First-principles data

| Crystal | Method | Remark | Result |
|---|---|---|---|
| amorphous Sb<sub>27</sub>Te<sub>35</sub>Se<sub>38</sub> (at.%) | r2SCAN+rVV10 | a learned potential made the glass | harmonic heat capacity (100 K) 0.188 J/(g K); harmonic heat capacity (150 K) 0.209 J/(g K); harmonic heat capacity (200 K) 0.218 J/(g K); harmonic heat capacity (250 K) 0.223 J/(g K); harmonic heat capacity (300 K) 0.226 J/(g K); harmonic heat capacity (400 K) 0.228 J/(g K) |
| amorphous Ge<sub>42</sub>As<sub>27</sub>Se<sub>31</sub> (at.%) | r2SCAN+rVV10 | a learned potential made the glass | harmonic heat capacity (500 K) 0.325 J/(g K); harmonic heat capacity (600 K) 0.327 J/(g K) |